Compound  Symmetry  experimental value  Theory  Remark  Result
hexagonal Mo5S12  P622  -  rev-vdW-DF2  -  density 2.72 g/cm³; energy above competing phases 488 meV/atom
cubic AgGaS2  Fd-3m  AgGaS2 (chalcopyrite, I-42d): band gap 2.76 eV  HSE06 hybrid DFT  -  computed least direct gap 0.64 eV
cubic CuF6KNi  F-43m  -  HSE06 hybrid DFT  -  net magnetic moment 0.00 μB/atom
NTi  -  shear modulus 192 GPa (cubic), Young's modulus 340 GPa  DFT (PBEsol)  -  shear modulus 202 GPa; Young's modulus 497 GPa
monoclinic Mo2N5Y  C2/c  -  r²SCAN+rVV10  -  formation energy -1.00 eV/atom
orthorhombic AgF7V  Imma  -  r2SCAN meta-GGA  -  density 3.45 g/cm³; energy above competing phases 22 meV/atom; cohesive energy 3.90 eV/atom
hexagonal Mn3Ta2Zr2  P6/mmm  -  r2SCAN meta-GGA  -  lead of the lowest order, collinear or not, over parallel spins 180 meV per magnetic atom
cubic CuNb6Ni  Pm-3  -  r2SCAN meta-GGA  the magnetic order is undecided  net magnetic moment 0.09 μB/atom